Computed values

Be2SnSiP4 in I-4; r2SCAN meta-GGA; enthalpy of formation: -0.36 eV/atom
Pt2Ge2TeS in P21, at 10 GPa; r2SCAN meta-GGA; volume per atom: 17.9 A^3/atom
trigonal S6TiVZr in P3m1; DFT-LDA (remark: doubtful: it includes the strain energy of another functional's geometry); enthalpy of formation: -1.32 eV/atom
tetragonal NbRbSe4Tl2 in I-42m; AM05; calculated band gap: 1.94 eV
tetragonal La2NPtZn in P4/mmm; DFT (PBEsol); K_0: 101 GPa
monoclinic AsBa4BrClRh in P2/m, under uniaxial strain of -1% in the [010] direction; r2SCAN meta-GGA (remark: without LO-TO splitting); maximum zone-center phonon frequency (no LO-TO splitting): 155 1/cm
orthorhombic SbTeZn2 in Amm2; DFT (PBEsol); K_0: 49 GPa
monoclinic Cd4SSe2Te in Pc; r2SCAN meta-GGA; enthalpy of formation: -0.72 eV/atom
trigonal GaMoN2 in P3m1; PET-MAD-S 1.6 (machine-learned potential); K_0: 223 GPa
Pb2SiGe3 in P3m1; PET-MAD-S 1.6 (machine-learned potential); enthalpy of formation: 0.27 eV/atom
beta-tin nitride in P63/m; HLE17; calculated band gap: 0.30 eV [experimental value: Sn3N4 (γ, spinel, Fd-3m): band gap 1.55 eV]
monoclinic Be2MgSe3 in Cc; DFT (PBEsol); CBM effective mass: 0.38 m₀